At the CCSD(T)//ωB97X-D3(BJ) level, the gas-phase ion-pair formation e⁻ + Mo(NtBu)H → MoH⁻ + NtBu⁺ (rearranged) + e⁻ (remark: not checked against measurements; some of this molecule's thresholds have a large triples correction; a ground state's spin is unsure; spin-contaminated) shows a thermochemical threshold Eth(0 K) of 9.91 eV.
According to ωB97M-V/SMD//B3LYP-D4 with no outer waters, [VO₂(H₂PO₄)(OH)]- in aqueous media (tetrahedral, singlet, ligand bound by 1 phosphoryl O, protonated at phosphoryl O ×2; ligand, in any protonation state: phosphate) has a HOMO energy of -10.624 eV, a LUMO level (possibly a diffuse orbital) of 0.400 eV, a gas-to-solution transfer energy (continuum solvent model) of -261.4 kJ mol⁻¹ and a dipole moment μ about the centre of mass of 3.47 D.
According to PBEsol ΔSCF on HSE06 geometries, a Si atom (bonded to 1 O at 1.68 Å and 3 Si at 2.36 to 2.39 Å; 1.7 Å from the defect's centre; 2.5 Å into the Si from the interface) at a regular Si-Si bond with added 2 H (charge 0; 1.3 Å into the Si from the interface) in a stack of SiO₂ on (001) silicon (model 2) (remark: atoms' shifts narrowly missed their lab check; one small model of the interface; atoms move off their sites; the named bond stays whole, and another breaks; the frozen core made Si's shifts 12% too large in test molecules) has an EB(Si 2p, with defect) − EB(Si 2p, same atom without defect) of -0.03 eV, a contribution of initial-state effects to the silicon 2p XPS shift compared with the same atom without the defect of -0.14 eV and a Si 2p chemical shift due to final-state effects, relative to the same atom in the defect-free system of 0.11 eV.
According to r²SCAN with HSE06 band edges, a substitutional Mn impurity at the Hf site in monoclinic HfO₂ [P2₁/c] (remark: less sure for a partly filled d or f shell; the host's gap may be too narrow; this method missed its lab check) has a (1+/0) thermodynamic transition level above the valence band edge of 0.60 eV, a (1+/0) thermodynamic transition level below the conduction band edge of 5.08 eV, a (0/1-) thermodynamic transition level above the valence band edge of 2.32 eV, a (0/1-) thermodynamic transition level below the conduction band edge of 3.36 eV, a (1-/2-) thermodynamic transition level above the valence band edge of 3.00 eV and a (1-/2-) thermodynamic transition level below the conduction band edge of 2.68 eV.
According to ωB97M-V//ωB97X-D3(BJ), gaseous RhFCl (name: chlorofluororhodium) has a change in anion energy upon geometry optimization from the neutral structure of -0.17 eV.
At the RPBE//r²SCAN+rVV10 level, the reaction H* + H* → H2(g) (recombinative desorption) at neighbouring atoms of two dimers in one row (Si-H and Si-H) on H-covered Si(001)-2×1, with one Sn atom as the first atom's partner in its dimer (2.36 nm² cell) (remark: r2SCAN+rVV10 missed its lab check on barriers) shows an Ea of 2.14 eV, a reverse barrier height with respect to the products in their adsorbed state of 0.02 eV and a ΔE‡_overall, largest rise from any state to a subsequent one, desorption step included of 2.14 eV.
At the ωB97X-D3(BJ) level, gaseous C(OH) (name: hydroxocarbon) shows a C–O separation of 1.273 Å.
At the PBEsol ΔSCF on r²SCAN+rVV10 geometries level, a C atom (in C2H6Al; bonded to 3 H and Al; one of 2 alike) of reacted AlMe3 (split into C2H6Al (on O) and CH3 (on Si)) on amorphous SiO₂ surface with OH at an areal density of 4.1 nm⁻² (adsorbate coverage of 0.69 per nm²) (remark: not checked against measurements; one small patch, and a learned potential made the glass; the surface is metastable, as it has a lower form; other products may be lower) shows a C 1s XPS chemical shift vs. gas-phase Al(CH3)3 (its C bonded to 3 H and Al) of -0.65 eV.